Simulation summary

* dissociative attachment (e + OsH → Os⁻ + H, gas phase): CCSD(T)//ωB97X-D3(BJ) (remark: not checked against measurements) 0 K thermochemical limit for the reaction 1.58 eV
* wurtzite AlN with Sc on 50% of the cation sites, with the dopants confined to every second basal plane, stress-free, Al24Sc24N48 cell, single domain: DFT-r2SCAN (remark: functionals disagree widely) piezoelectric tensor element e33 1.83 C/m²
* reaction TiI4* + Al* → TiI3* + AlI* on Al-terminated γ-TiAl(110): rev-vdW-DF2 (remark: this method missed its lab check; an adsorbed state has a lower form, perhaps behind a barrier; DFT didn't follow the whole path) ΔE‡ from the separately adsorbed reactants 0.08 eV
* single Cu adatom on bare rutile TiO2(110), unreacted with the surface: DFT-PBEsol (remark: the same calculation in r2SCAN+rVV10 missed its lab check; depends on the slab's thickness) energy gain on adsorption of an isolated atom, E(slab) + E(free atom) − E(adatom/slab) 2.15 eV
* amorphous In-Ga-Zn oxide (In:Ga:Zn = 2:2:1), O atom (bonded to 1 In, 1 Ga and 2 Zn; 3.69 Å from the defect) at interstitial H (charge -1; as a hydroxyl; nearest metals Zn at 2.5 Å, In at 2.7 Å, Zn at 2.7 Å, In at 3.0 Å and Ga at 3.1 Å): HSE06 on r2SCAN geometries (remark: such values missed their lab check; a learned potential made the glass; metals trap two of the electrons, and in HSE06 such forms are almost never as stable as charge +1) ¹⁷O C_Q 2.11 MHz
* HBr-treated bixbyite In2O3(111) (bare before treatment, 0.6 HBr/nm² adsorbed), reaction HBr(g) → HBr(surface, split or whole), periodic surface cell, 1.78 nm² in area: HSE06//r2SCAN+rVV10 (remark: not checked against measurements) mean reaction energy between zero coverage and this coverage -2.68 eV
* Ga2O3 (amorphous), Ga atom (bonded to 5 O; 3.23 Å from the defect) at interstitial H (charge -1; as H on metal; nearest metals Ga at 1.5 Å, Ga at 2.9 Å, Ga at 2.9 Å, Ga at 3.0 Å and Ga at 3.0 Å): DFT-r2SCAN (remark: such values missed their lab check; a learned potential made the glass; usually not the lowest form at this charge; includes a lasting rearrangement of the glass) ⁷¹Ga NMR quadrupolar coupling parameter C_Q 15.8 MHz, quadrupole asymmetry parameter η 0.54
* bare Ru(0001), Hf atom (bonded to 4 O, and to Ru of the surface) of intact adsorbed Hf(OMe)4, coverage 0.99 per nm²: r2SCAN ΔSCF on r2SCAN+rVV10 geometries (remark: not checked against measurements; less sure for a transition metal in a compound) core-level Hf 4f7/2 binding-energy shift (relative to Hf bonded to 4 O in gaseous Hf(OMe)4, after adding the adsorbate-free surface's work function) -1.26 eV, initial-state part of the Hf 4f7/2 shift (relative to Hf bonded to 4 O in gaseous Hf(OMe)4, after adding the adsorbate-free surface's work function) 1.51 eV, final-state (screening) part of the Hf 4f7/2 shift (relative to Hf bonded to 4 O in gaseous Hf(OMe)4, after adding the adsorbate-free surface's work function) -2.77 eV
* clean NiAl(110), surface Al atom (bonded to 6 Ni and 2 Al, and to Ga of the adsorbate; 0.2 Å above the adsorbate-free surface's top heavy atom) beside intact adsorbed GaEt3, θ = 1.08 nm⁻²: PBEsol ΔSCF on r2SCAN+rVV10 geometries (remark: its lab check passed, but had no case like this; at best metastable, as a reacted form is lower) Al 2p3/2 core-level shift with respect to the substrate line 0.38 eV
* SiH2N(CH3)2(a) → N(CH3)2(a) + SiH2(a) at the Si-terminated Mo3Si(110) surface: harmonic transition-state theory on rev-vdW-DF2 (remark: this method missed its lab check on barriers; further bonds break past the saddle) log10 of the forward rate constant in s⁻¹ at 200 °C 6.3, log10 of the forward rate constant in s⁻¹ at 300 °C 7.7, log10 of the forward rate constant in s⁻¹ at 400 °C 8.6, lg(k_rev/s⁻¹) at 300 °C, site-normalised, unit coverages 9.5
* aqueous-phase scission of the gallium–phosphorus bond in Ga(OH)2(H2O)-PH2 (a molecular model for GaP) by the OH⁻ ion, reactants plus 2 explicit H2O, etchant conc. 1 M, hydrolysis route: LC-ωPBE-D3(BJ)/SMD//B3LYP-D4 (remark: this method missed its lab check; the metal has fewer neighbors than in many solids, so may react far more easily than its film; the metal may hold too few waters; ωB97M-V's barriers on metals are below measured ones) Gibbs free energy barrier at 25 °C (largest rise from the reactants or any preceding minimum) 99.5 kJ mol⁻¹, log10 of the Eyring rate constant per bond (s⁻¹) at 25 °C and 1 M etchant -4.6
* a-InGaZnO4 obtained at a quenching rate of 3 K ps⁻¹, O atom (neighbours Ga at 1.86 Å (which has 4 O), Ga at 1.98 Å (5 O), In at 2.23 Å (5 O), In at 2.26 Å (5 O); 2.31 Å from the defect) at an O vacancy holding one H (charge +1; as H on metal; the missing O was bonded to 3 In; nearest metals In at 1.9 Å, In at 2.2 Å, In at 2.3 Å, Ga at 2.9 Å and Ga at 3.5 Å): DFT-r2SCAN (remark: such values missed their lab check; a learned potential made the glass) ¹⁷O C_Q -1.83 MHz, quadrupole asymmetry parameter η 0.39
* (101) face of alpha-cristobalite SiO2 carrying 4.9 hydroxyls per square nanometre as single silanols, O atom (in a molecule with no bond to the surface; bonded to H and C; donating an H bond to O) of intact adsorbed HCOOH, θ = 0.61 nm⁻²: HSE06 ΔSCF on r2SCAN+rVV10 geometries (remark: its lab check passed, but had no case like this) O 1s binding energy (referenced to the vacuum level of the adsorbate-free surface, calibrated to one measured line) 539.94 eV, O 1s core-level shift with respect to the substrate line 1.99 eV
* fluorinated monoclinic HfO2(-111), with 18.3 F per nm², ligand transfer F* + SiHCl(CH3)2 → Cl* + SiHF(CH3)2, which hands Cl to a top Hf atom (originally bonded to 5 F and 3 O), 1.31 nm² cell: transition-state theory on RPBE//r2SCAN+rVV10 (remark: r2SCAN+rVV10 missed its lab check on barriers; a lower path may exist; the starting site has a lower form; the surface is metastable, as it has a lower form) log10 of the reaction rate per free site (s⁻¹) from the gas at 1 Torr and 150 °C -26.5, log10 of the reaction rate per free site (s⁻¹) from the gas at 1 Torr and 250 °C -21.4, log10 of the reaction rate per free site (s⁻¹) from the gas at 1 Torr and 350 °C -17.8
* SiF3CH3* → SiF2CH3* + F* on Ni/Si-terminated NiSi(111): harmonic transition-state theory on rev-vdW-DF2 (remark: this method missed its lab check on barriers) log10 of the forward rate constant in s⁻¹ at 200 °C 2.6, log10 of the forward rate constant in s⁻¹ at 300 °C 4.1, log10 of the forward rate constant in s⁻¹ at 400 °C 5.2, lg(k_rev/s⁻¹) at 300 °C, site-normalised, unit coverages -2.8, log10 γ at 300 °C, γ = reaction probability per gas-surface collision -8.9
* oxidation by CH3COOOH in aqueous solution of the Ge–Si bond in SiGe under native oxide (modeled as a Ge(OSiH3)(SiH3)2-SiH3 cluster), stepwise oxidative pathway, 1 M etchant, 3 added explicit waters: ωB97M-V/C-PCM//B3LYP-D4 (remark: this method missed its lab check; the change with temperature is unreliable; ωB97M-V's barriers for Ge and SiGe are far above those from measured etch rates) log10 of the Eyring rate constant per bond (s⁻¹) at 80 °C and 1 M etchant -2.3